Computed values

orthorhombic Co₂Si(100)/tetragonal SnO₂(100) interface, lattice match 2
functional: r²SCAN+rVV10
remark: this method failed a lab check: work of separation
interface separation energy: 2.39 J/m²

YTaN₂ [P6₃/mmc]
functional: r²SCAN+rVV10
mass per unit volume: 10.33 g/cm^3
energy above the lowest-energy combination of other phases: 14 meV per atom
cohesive energy: 7.29 eV per atom
DOS at E_F: 0.02 per eV per atom

rhombohedral Ga₂O₃(011̄2) on tetragonal CuBS₂(101)
functional: r²SCAN+rVV10 with HSE06 band edges
valence-band offset (Ga₂O₃ minus CuBS₂): -2.21 eV
conduction-band offset (Ga₂O₃ minus CuBS₂): -0.314 eV

tetragonal CuAl₂(110)/TiO₂(100) (P4₂/mnm) interface
functional: r²SCAN+rVV10
closest atomic contact across the interface: 1.79 Å
interface dipole (ID): -0.962 eV